compound  system  method  ²⁷Al C_Q [MHz]  net unpaired spin inside the atomic Voronoi polyhedron [electrons]
α-Al2O3  Si–vacancy complex (Si_Al–v_Al), charge 0, spin 1, about C1 symmetry, nucleus: Al with 6 O at 1.82 to 1.99 Å, 1.94 Å from the atom with the most spin  r2SCAN on HSE06 geometries  3.42  -0.006